First-principles data

- niobium disilicide [P6₂22, hexagonal], random distribution of Si on the Nb sublattice, Nb-site fraction 17%, overall site fraction 5.8/100: PBEsol (remark: many defects may have changed form on relaxing) minimum interatomic distance r_min for Nb-Nb pairs 3.16 Å, d_min(Nb–Si) 2.52 Å, minimum interatomic distance r_min for Si-Si pairs 2.34 Å